Computed values

1. orthorhombic NaCaVO$_4$ (sodium calcium vanadium oxide) (space group Cmcm, orthorhombic), start: HSE06: G0W0 from HSE06 lowest direct QP gap from one-shot GW starting from HSE06 6.77 eV, excess of the smallest direct quasiparticle bandgap over the fundamental one in one-shot GW from HSE06 0.00 eV
2. rhombohedral CaSnS$_3$ (calcium tin sulfide) (space group R-3, rhombohedral): PBEsol computed E$_g$^dir 1.78 eV; vs experiment: CaSnS3 (orthorhombic, Pnma): band gap = 1.72 eV (film)